First-principles data

| compound | space group | method | result |
|---|---|---|---|
| Bi3Y5 | Pnma | r²SCAN+rVV10 | states at the Fermi level per eV per atom of its element (Y 4d) 0.59; states at the Fermi level per eV per atom of its element (Bi 6s) 0.005; states at the Fermi level per eV per atom of its element (Bi 6p) 0.075 |
| CaPd2Zn9 | I41/amd | r2SCAN | states at the Fermi level per eV per atom of its element (Ca 3d) 0.78; states at the Fermi level per eV per atom of its element (Pd 4d) 0.22; states at the Fermi level per eV per atom of its element (Zn 3d) 0.009 |
| Ir6Ni2Co3 | P-1 | r2SCAN | states at the Fermi level per eV per atom of its element (Co 3d) 0.94; states at the Fermi level per eV per atom of its element (Ni 3d) 0.75; states at the Fermi level per eV per atom of its element (Ir 5d) 0.80 |
| Mg9SrBa2 | R-3m | r2SCAN | states at the Fermi level per eV per atom of its element (Ba 5d) 1.34; states at the Fermi level per eV per atom of its element (Sr 4d) 1.21 |
| HfPt5P | P4/mmm | r2SCAN | states at the Fermi level per eV per atom of its element (Hf 5d) 0.19; states at the Fermi level per eV per atom of its element (Pt 5d) 0.27; states at the Fermi level per eV per atom of its element (P 3p) 0.36 |
| ZnFe8Nb3 | R3m | r2SCAN | states at the Fermi level per eV per atom of its element (Nb 4d) 1.23; states at the Fermi level per eV per atom of its element (Fe 3d) 0.63; states at the Fermi level per eV per atom of its element (Zn 3d) 0.015 |
| Tm3Cu4Ge4 | Immm | r2SCAN | states at the Fermi level per eV per atom of its element (Tm 5d) 0.30; states at the Fermi level per eV per atom of its element (Cu 3d) 0.080; states at the Fermi level per eV per atom of its element (Ge 4s) 0.011; states at the Fermi level per eV per atom of its element (Ge 4p) 0.16 |
| Al5CuLa | P4/mmm | r2SCAN | states at the Fermi level per eV per atom of its element (La 5d) 0.38; states at the Fermi level per eV per atom of its element (La 4f) 0.11; states at the Fermi level per eV per atom of its element (Cu 3d) 0.12; states at the Fermi level per eV per atom of its element (Al 3p) 0.23 |
| Sn3AlPd12 | P4/mmm | r2SCAN | states at the Fermi level per eV per atom of its element (Pd 4d) 0.53; states at the Fermi level per eV per atom of its element (Al 3p) 0.15; states at the Fermi level per eV per atom of its element (Sn 5s) 0.10; states at the Fermi level per eV per atom of its element (Sn 5p) 0.21 |
| Al3Ir2 | P-3m1 | r2SCAN | states at the Fermi level per eV per atom of its element (Ir 5d) 0.63; states at the Fermi level per eV per atom of its element (Al 3p) 0.36 |
| Ca5NaO6 | C2/m | r2SCAN | states at the Fermi level per eV per atom of its element (Ca 3d) 0.052; states at the Fermi level per eV per atom of its element (O 2p) 1.19 |
| Fe3VSi2 | P-3m1 | r2SCAN | states at the Fermi level per eV per atom of its element (V 3d) 0.52; states at the Fermi level per eV per atom of its element (Fe 3d) 0.28; states at the Fermi level per eV per atom of its element (Si 3p) 0.041 |
| NiCoY | Imma | r2SCAN | states at the Fermi level per eV per atom of its element (Y 4d) 0.40; states at the Fermi level per eV per atom of its element (Co 3d) 0.79; states at the Fermi level per eV per atom of its element (Ni 3d) 0.58 |
| Ni16Mn3Cr3Si7 | R3m | r2SCAN | states at the Fermi level per eV per atom of its element (Cr 3d) 0.62; states at the Fermi level per eV per atom of its element (Mn 3d) 0.29; states at the Fermi level per eV per atom of its element (Ni 3d) 0.57; states at the Fermi level per eV per atom of its element (Si 3p) 0.34 |
| Ni4Rh4Cu | I4/mmm | r2SCAN | states at the Fermi level per eV per atom of its element (Ni 3d) 1.04; states at the Fermi level per eV per atom of its element (Rh 4d) 0.97; states at the Fermi level per eV per atom of its element (Cu 3d) 0.31 |
| TaHf5N6 | C2/m | r2SCAN | states at the Fermi level per eV per atom of its element (Hf 5d) 0.44; states at the Fermi level per eV per atom of its element (Ta 5d) 0.70; states at the Fermi level per eV per atom of its element (N 2p) 0.11 |